We ran r2SCAN+U on Mg4FeO5 (space group I4/m, No. 87) and found that its volume per atom is 9.5 Å³ per atom.